Simulation summary

Calculations on Sr2HfO4 (Pbam) with HSE06 yield a calculated smallest direct gap of 5.026 eV.
Calculations on BeZnSe2 (I-42d, no. 122) with PBEsol yield a lowest optical phonon at the zone centre (negative if imaginary) of 85.95 cm⁻¹, a mean lattice thermal conductivity at 300 K of 17.66 W/(m K), a lattice thermal conductivity across the c axis at 300 K of 17.84 W/(m K) and a mean lattice thermal conductivity at 300 K with a single isotope of each element of 19.05 W/(m K).